Simulation summary

Calculations on a neutral O vacancy (VO) in TaLa$_{3}$O$_{7}$ [P$\bar{1}$] (Wyckoff 2i, x = 0.06, y = 0.98, z = 0.25, oxygen-rich growth) with r2SCAN yield an unrelaxed defect formation energy of 6.75 eV and a total magnetic moment change ΔM of 0.0 Bohr magnetons.